| Compound | System | Theory | Remark | pK_a at 25 °C | Standard Gibbs free energy change for the reaction at 25 °C [kJ mol⁻¹] |
|---|---|---|---|---|---|
| dissociation of [Ge(H$_{3}$SiO$_{4}$)(OH)$_{4}$]⁻ into [Ge(H$_{2}$SiO$_{4}$)(OH)$_{4}$]²⁻ and H⁺ in water | ligand, in any protonation state: silicate | ωB97M-V/SMD//B3LYP-D4 with no outer waters and a literature proton hydration energy | this method missed its lab check; the method's mean absolute error on like measurements is 4.1 log units | 15.5 | 88.7 |